First-principles data

We ran rev-vdW-DF2 on SiClCH₂CHCH₂(ads) → SiCH₂CHCH₂(ads) + Cl(ads) on Si-terminated NiSi₂(111) and found that its Si-Cl distance in the transition state (breaking bond) is 2.63 Å, its magnitude of the transition state's imaginary frequency (rigid slab) is 167 cm-1, its net Bader charge on the adsorbate in the transition state is -1.29 e and its zero-point correction to the forward barrier is -0.02 eV. We ran PBEsol on HSE06 geometries on a Zn dopant on a Ga site (ZnGa) in β-Ga₂O₃ (charge 0, spin 1/2, on the Ga site with 4 O at a mean 1.84 Å, about Cs symmetry, nucleus: Ga with 6 O at 1.94 to 2.09 Å, 3.71 Å from the atom with the most spin) (remark: the isotropic part lacks core polarization) and found that its isotropic ⁶⁹Ga hyperfine coupling a is -7.20 MHz and its axial ⁶⁹Ga hyperfine coupling b (A∥ = a + 2b) is 0.05 MHz.